Calculated properties

MnRh (space group Pm-3m) by MACE-MPA-0 (machine-learned potential) (remark: without LO-TO splitting) → highest Γ-point phonon frequency 197 cm^-1
InAlZr2 (space group Pmmm) by HSE06 hybrid DFT (remark: without LO-TO splitting) → highest Γ-point phonon frequency 259 cm^-1
CuF3 (space group R-3c), -2.4% biaxial strain parallel to (10-10) by WC (remark: without LO-TO splitting) → highest Γ-point phonon frequency 566 cm^-1
CrB-type ScSi by CHGNet 0.3.0 (machine-learned potential) (remark: without LO-TO splitting) → highest Γ-point phonon frequency 324 cm^-1
PtTa (space group P4/mmm) by DFT (PBEsol) (remark: without LO-TO splitting) → highest Γ-point phonon frequency 162 cm^-1
CrHf2N (space group R-3m) by HSE06 hybrid DFT (remark: without LO-TO splitting) → highest Γ-point phonon frequency 526 cm^-1
TiSnHf2O8 (space group Cmm2) by r2SCAN meta-GGA (remark: without LO-TO splitting) → highest Γ-point phonon frequency 796 cm^-1
AlNiSc (space group P63/mmc) by DFT (PBEsol) (remark: without LO-TO splitting) → highest Γ-point phonon frequency 355 cm^-1
CuPtF6 (space group R-3), +1% uniaxial strain along [0001] by SevenNet-0 (machine-learned potential) (remark: without LO-TO splitting) → highest Γ-point phonon frequency 515 cm^-1
AlAg2Ti (space group Fm-3m) by DFT (PBEsol) (remark: without LO-TO splitting) → highest Γ-point phonon frequency 232 cm^-1
CdHgSe2 (space group Pmc21) by r2SCAN meta-GGA (remark: without LO-TO splitting) → highest Γ-point phonon frequency 186 cm^-1
TeO3 (space group R-3c), -3% biaxial strain parallel to (0001) by DFT (PBEsol) (remark: without LO-TO splitting) → highest Γ-point phonon frequency 804 cm^-1
Y4CdSe7 (space group Cm) by PET-OMat-S (machine-learned potential) (remark: without LO-TO splitting) → highest Γ-point phonon frequency 211 cm^-1
KB3S5 (space group P1) by BEEF-vdW (remark: without LO-TO splitting) → highest Γ-point phonon frequency 946 cm^-1
Ti3Ru2Ir (space group P4/mmm) by DFT (PBEsol) (remark: without LO-TO splitting) → highest Γ-point phonon frequency 314 cm^-1
In2Se (space group C2/m), same cell size and shape as In2Te by PET-OMat-S (machine-learned potential) (remark: doubtful: it relaxed to a cell whose proportions differ from the given one's by over 8%; without LO-TO splitting) → highest Γ-point phonon frequency 124 cm^-1